Relaxed structures from a DFT study of SiF3CH3 adsorbed on Si-terminated HfSi(210) (axes b < c < a)

They can include metastable forms and reference structures, such as a clean host or a free molecule. Learned potentials proposed many of the starting structures, and made any amorphous part.

A slab (CF3H3Hf24Si25), relaxed in rev-vdW-DF2 with the first 20 atoms held:
56
Lattice="11.48 0 0 -4.7718 9.3161 0 0 0 25" pbc="T T F"
Si 0.788 1.233 6
Si 4.815 4.577 6
Si -1.598 5.891 6
Si 2.429 9.235 6
Hf 9.566 1.217 6.156
Hf 3.223 2.393 6.156
Hf 7.18 5.875 6.156
Hf 0.837 7.051 6.156
Hf 6.514 2.595 6.669
Hf 0.172 3.771 6.669
Hf 4.129 7.253 6.669
Hf -2.214 8.428 6.669
Si 4.923 0.411 6.825
Si 8.95 3.754 6.825
Si 2.537 5.069 6.825
Si 6.564 8.412 6.825
Si 2.329 3.303 8.543
Si 7.395 4.618 8.543
Si -0.057 7.961 8.543
Si 5.009 9.276 8.543
Hf 0.738 1.109 8.759
Hf 4.686 4.613 8.761
Hf -1.649 5.768 8.762
Hf 2.3 9.275 8.753
Hf 4.031 1.339 9.241
Hf 9.174 2.484 9.249
Hf 1.643 6.001 9.242
Si 0.077 3.76 9.348
Hf 6.791 7.143 9.252
Si -2.31 8.417 9.347
Si 6.45 2.527 9.38
Si 4.066 7.189 9.357
Hf 2.237 3.337 11.179
Hf 7.367 4.533 11.19
Hf -0.155 7.996 11.174
Hf 4.983 9.192 11.187
Si -0.148 2.08 11.347
Si 2.556 7.986 11.336
Si 4.948 3.322 11.365
Si -2.538 6.735 11.362
Hf 1.582 0.086 11.62
Hf -0.794 4.75 11.623
Hf 4.354 5.906 11.627
Hf 6.742 1.243 11.707
Si 3.963 1.194 12.042
Si 9.055 2.559 12.049
Si 1.606 5.851 12.057
Si 6.649 7.205 12.068
F 6.76 1.005 14.086
H 0.446 7.551 14.447
F 3.297 8.402 15.159
H -0.445 8.886 15.234
C 0.441 8.241 15.307
Si 1.965 9.247 15.312
H 0.378 7.647 16.23
F 6.882 0.838 16.606

A slab (CF3H3Hf24Si25), relaxed in rev-vdW-DF2 with the first 20 atoms held:
56
Lattice="11.48 0 0 -4.7718 9.3161 0 0 0 25" pbc="T T F"
Si 0.788 1.233 6
Si 4.815 4.577 6
Si -1.598 5.891 6
Si 2.429 9.235 6
Hf 9.566 1.217 6.156
Hf 3.223 2.393 6.156
Hf 7.18 5.875 6.156
Hf 0.837 7.051 6.156
Hf 6.514 2.595 6.669
Hf 0.172 3.771 6.669
Hf 4.129 7.253 6.669
Hf -2.214 8.428 6.669
Si 4.923 0.411 6.825
Si 8.95 3.754 6.825
Si 2.537 5.069 6.825
Si 6.564 8.412 6.825
Si 2.329 3.303 8.543
Si 7.395 4.618 8.543
Si -0.057 7.961 8.543
Si 5.009 9.276 8.543
Hf 0.737 1.109 8.759
Hf 4.686 4.613 8.761
Hf -1.649 5.768 8.762
Hf 2.3 9.275 8.753
Hf 4.031 1.339 9.241
Hf 9.174 2.484 9.249
Hf 1.643 6 9.242
Si 0.077 3.76 9.348
Hf 6.791 7.143 9.252
Si -2.31 8.417 9.347
Si 6.45 2.527 9.38
Si 4.066 7.189 9.357
Hf 2.237 3.337 11.179
Hf 7.366 4.533 11.191
Hf -0.155 7.996 11.174
Hf 4.982 9.192 11.187
Si -0.148 2.08 11.348
Si 2.555 7.986 11.336
Si 4.948 3.322 11.366
Si -2.538 6.735 11.362
Hf 1.582 0.086 11.62
Hf -0.794 4.75 11.623
Hf 4.354 5.906 11.627
Hf 6.742 1.243 11.708
Si 3.964 1.194 12.042
Si 9.055 2.56 12.049
Si 1.606 5.851 12.056
Si 6.649 7.206 12.069
F 6.765 1.001 14.089
H 0.453 7.549 14.424
F 3.306 8.395 15.154
H -0.439 8.866 15.238
C 0.451 8.224 15.295
Si 1.971 9.236 15.309
H 0.395 7.614 16.209
F 6.882 0.818 16.609

A slab (CF3H3Hf24Si25), relaxed in rev-vdW-DF2 with the first 20 atoms held:
56
Lattice="11.48 0 0 -4.7718 9.3161 0 0 0 25" pbc="T T F"
Si 0.788 1.233 6
Si 4.815 4.577 6
Si -1.598 5.891 6
Si 2.429 9.235 6
Hf 9.566 1.217 6.156
Hf 3.223 2.393 6.156
Hf 7.18 5.875 6.156
Hf 0.837 7.051 6.156
Hf 6.514 2.595 6.669
Hf 0.172 3.771 6.669
Hf 4.129 7.253 6.669
Hf -2.214 8.428 6.669
Si 4.923 0.411 6.825
Si 8.95 3.754 6.825
Si 2.537 5.069 6.825
Si 6.564 8.412 6.825
Si 2.329 3.303 8.543
Si 7.395 4.618 8.543
Si -0.057 7.961 8.543
Si 5.009 9.276 8.543
Hf 0.738 1.109 8.758
Hf 4.686 4.613 8.761
Hf -1.649 5.768 8.762
Hf 2.3 9.275 8.753
Hf 4.031 1.339 9.241
Hf 9.174 2.484 9.249
Hf 1.643 6 9.242
Si 0.077 3.76 9.348
Hf 6.791 7.143 9.252
Si -2.31 8.417 9.347
Si 6.45 2.527 9.38
Si 4.066 7.189 9.357
Hf 2.237 3.337 11.179
Hf 7.367 4.533 11.19
Hf -0.155 7.996 11.174
Hf 4.982 9.191 11.187
Si -0.148 2.08 11.347
Si 2.556 7.986 11.335
Si 4.948 3.322 11.365
Si -2.538 6.735 11.362
Hf 1.582 0.086 11.62
Hf -0.794 4.75 11.623
Hf 4.354 5.905 11.626
Hf 6.742 1.243 11.707
Si 3.963 1.194 12.042
Si 9.055 2.559 12.049
Si 1.606 5.851 12.057
Si 6.649 7.205 12.068
F 6.76 1.004 14.084
H 0.467 7.541 14.44
F 3.314 8.411 15.154
H -0.432 8.863 15.238
C 0.46 8.225 15.304
Si 1.975 9.244 15.309
H 0.405 7.625 16.224
F 6.887 0.834 16.604

A slab (CF3H3Hf24Si25), relaxed in rev-vdW-DF2 with the first 20 atoms held:
56
Lattice="11.48 0 0 -4.7718 9.3161 0 0 0 25" pbc="T T F"
Si 0.788 1.233 6
Si 4.815 4.577 6
Si -1.598 5.891 6
Si 2.429 9.235 6
Hf 9.566 1.217 6.156
Hf 3.223 2.393 6.156
Hf 7.18 5.875 6.156
Hf 0.837 7.051 6.156
Hf 6.514 2.595 6.669
Hf 0.172 3.771 6.669
Hf 4.129 7.253 6.669
Hf -2.214 8.428 6.669
Si 4.923 0.411 6.825
Si 8.95 3.754 6.825
Si 2.537 5.069 6.825
Si 6.564 8.412 6.825
Si 2.329 3.303 8.543
Si 7.395 4.618 8.543
Si -0.057 7.961 8.543
Si 5.009 9.276 8.543
Hf 0.738 1.109 8.759
Hf 4.686 4.613 8.76
Hf -1.649 5.768 8.763
Hf 2.299 9.275 8.751
Hf 4.03 1.339 9.239
Hf 9.174 2.483 9.25
Hf 1.643 6 9.243
Hf 6.792 7.144 9.253
Si -2.309 8.416 9.349
Si 6.45 2.527 9.379
Si 0.077 3.76 9.351
Si 4.065 7.189 9.354
Hf 2.237 3.338 11.18
Hf 7.366 4.533 11.191
Hf -0.153 7.997 11.179
Hf 4.982 9.192 11.181
Si -0.146 2.08 11.349
Si 2.557 7.987 11.335
Si 4.948 3.321 11.364
Si -2.538 6.735 11.361
Hf 1.582 0.086 11.622
Hf -0.792 4.751 11.628
Hf 4.354 5.903 11.617
Hf 6.741 1.244 11.707
Si 3.963 1.195 12.04
Si 9.055 2.559 12.049
Si 1.608 5.857 12.065
Si 6.645 7.205 12.068
F 6.72 1.065 14.085
H 4.666 8.776 14.523
H 3.262 7.727 14.852
C 3.851 8.574 15.235
Si 7.554 0.723 15.444
F 8.334 2.052 15.809
H 4.294 8.289 16.201
F 6.422 0.51 16.535

A slab (CF3H3Hf24Si25), relaxed in rev-vdW-DF2 with the first 20 atoms held:
56
Lattice="11.48 0 0 -4.7718 9.3161 0 0 0 25" pbc="T T F"
Si 0.788 1.233 6
Si 4.815 4.577 6
Si -1.598 5.891 6
Si 2.429 9.235 6
Hf 9.566 1.217 6.156
Hf 3.223 2.393 6.156
Hf 7.18 5.875 6.156
Hf 0.837 7.051 6.156
Hf 6.514 2.595 6.669
Hf 0.172 3.771 6.669
Hf 4.129 7.253 6.669
Hf -2.214 8.428 6.669
Si 4.923 0.411 6.825
Si 8.95 3.754 6.825
Si 2.537 5.069 6.825
Si 6.564 8.412 6.825
Si 2.329 3.303 8.543
Si 7.395 4.618 8.543
Si -0.057 7.961 8.543
Si 5.009 9.276 8.543
Hf 0.74 1.107 8.763
Hf 4.686 4.613 8.75
Hf -1.648 5.767 8.77
Hf 2.3 9.27 8.754
Hf 4.026 1.337 9.238
Hf 1.642 5.996 9.243
Hf 6.794 7.144 9.249
Hf 9.182 2.484 9.252
Si 6.453 2.527 9.351
Si 0.081 3.758 9.354
Si 4.064 7.184 9.351
Si -2.309 8.417 9.375
Hf 2.243 3.332 11.181
Hf 7.371 4.527 11.186
Hf -0.146 7.991 11.185
Hf 4.982 9.18 11.18
Si -0.148 2.067 11.338
Si 4.954 3.321 11.345
Si -2.534 6.733 11.368
Si 2.562 7.978 11.359
Hf 6.747 1.243 11.617
Hf -0.792 4.742 11.633
Hf 4.348 5.895 11.615
Hf 1.593 0.089 11.713
Si 4.015 1.198 12.045
Si 6.638 7.178 12.043
Si 9.039 2.544 12.063
Si 1.607 5.846 12.064
F 1.409 0.251 14.085
H 9.738 0.606 14.442
F 0.608 2.431 15.16
H 5.532 8.421 15.23
C 10.295 0.202 15.303
Si 0.519 0.856 15.312
H 9.773 0.495 16.225
F 1.34 0.446 16.606
